ZrOsIrAl (space group No. 216) by PET-OMAD-S+D3(BJ) (machine-learned potential) -> volume 15.0 Å³/atom